Calculated properties

According to GGA-PBEsol, zirconium atom replacing rhodium at the Σ3 [11̄0](111) symmetric tilt grain boundary in RhAl of CsCl type (one solute per 0.61 nm² of boundary area) (remark: not checked against measurements) has a lowest segregation energy, referenced to a substitutional site in bulk RhAl (negative values favour segregation) of -2.29 eV.